| formula | case | functional | remark | Arrhenius activation energy of the reaction from the adsorbed state (250 °C) [eV] | log10 of the rate constant of the reaction from the adsorbed state in s⁻¹ (250 °C) | log10 of the reverse rate constant in s⁻¹ (250 °C) | log10 of the reaction probability per collision (250 °C) |
|---|---|---|---|---|---|---|---|
| amorphous SiO2 with 4.1 OH per nm² | reaction O-H* + Ti(NMe2)4 → O-Ti(NMe2)3* + HNMe2 (Ti(NMe2)4 = tetrakis(dimethylamido)titanium) at a full inhibitor layer of bis(dimethylamino)dimethylsilane (bound by SiMe2(NMe2)2 + H* → SiC4H12N* + C2H7N; 2.1 per nm²), 1.45 nm² cell, gas at 10 Pa | transition-state theory on HSE06-D3(BJ)//r²SCAN+rVV10 | not checked against measurements; an unconfirmed saddle; one patch of a glass that a learned potential made; the slab has a lower form; with estimated vibrations | 0.69 | 4.6 | 11.1 | -7.9 |